{"compound": "α-cristobalite SiO2(101) with 2.4 OSiMe3 and 2.4 OH per nm²", "system": "C atom (in C2H6N; bonded to 3 H and N; C-N 1.46 Å; one of 2 alike) of reacted Sn(NMe2)4 (split into C4H12N2Sn (with no bond to the surface), C2H6N (on Si) and C3H9N (with CH3 from the slab, with no bond to the surface)), coverage 0.61 per nm²", "method": "r2SCAN ΔSCF on r2SCAN+rVV10 geometries", "remark": "its lab check passed, but had no case like this; one of several forms of this termination; other products may be lower", "C 1s XPS peak position on a binding-energy scale zeroed at the adsorbate-free surface's vacuum level and calibrated with one measured line [eV]": 290.71}